Simulation summary

compound, symmetry, theory, result
CuMgPt6, "Fm-3m, #225", DFT (r2SCAN), Pt-site Vzz 9.17 ×10²¹ V/m²; η of the EFG at Pt 0.91
IrLa6Zn5, "Cmmm, #65", DFT (r2SCAN), Ir-site Vzz -7.88 ×10²¹ V/m²; η of the EFG at Ir 0.95; Ir NQCC (absolute value) 155 MHz; frequency of the uppermost Ir NQR line 88.6 MHz
Ga9Ir2Sc3, "Immm, #71", DFT (r2SCAN), Ir-site Vzz -9.10 ×10²¹ V/m²; η of the EFG at Ir 0.80; Ir NQCC (absolute value) 180 MHz; frequency of the uppermost Ir NQR line 99.0 MHz
Ca2Ir2Mg, "C2/c, #15", DFT (r2SCAN), Ir-site Vzz -17.0 ×10²¹ V/m²; η of the EFG at Ir 0.74; Ir NQCC (absolute value) 336 MHz; frequency of the uppermost Ir NQR line 183 MHz
Cu2PtZn6, "P-3m1, #164", DFT (r2SCAN), Pt-site Vzz -5.71 ×10²¹ V/m²; η of the EFG at Pt 0.00
Ce2Ir2Pb, "P4/mbm, #127", DFT (r2SCAN), Ir-site Vzz 26.8 ×10²¹ V/m²; η of the EFG at Ir 0.34; Ir NQCC (absolute value) 528 MHz; frequency of the uppermost Ir NQR line 269 MHz
Ce2RhIr, P21/m, DFT (r2SCAN), Ir-site Vzz -30.6 ×10²¹ V/m²; η of the EFG at Ir 0.40; Ir NQCC (absolute value) 605 MHz; frequency of the uppermost Ir NQR line 310 MHz
HgI2O2Sr2, "C2/m, #12", r2SCAN+rVV10, Hg-site Vzz -64.9 ×10²¹ V/m²; η of the EFG at Hg 0.15
PtRhZr4, "I422, #97", DFT (r2SCAN), Pt-site Vzz -15.7 ×10²¹ V/m²; η of the EFG at Pt 0.00
IrRh4Ti5, "P4/mmm, #123", DFT (r2SCAN), Ir-site Vzz -1.68 ×10²¹ V/m²; η of the EFG at Ir 0.00; Ir NQCC (absolute value) 33.2 MHz; frequency of the uppermost Ir NQR line 16.6 MHz
CsIrO12P4, "P21, #4", DFT (r2SCAN), Ir-site Vzz -4.03 ×10²¹ V/m²; η of the EFG at Ir 0.17
Ge2LaPaPt2, "P-3m1, #164", DFT (r2SCAN), Ge-site Vzz -1.92 ×10²¹ V/m²; Ge NQCC (absolute value) 9.10 MHz; frequency of the uppermost Ge NQR line 1.52 MHz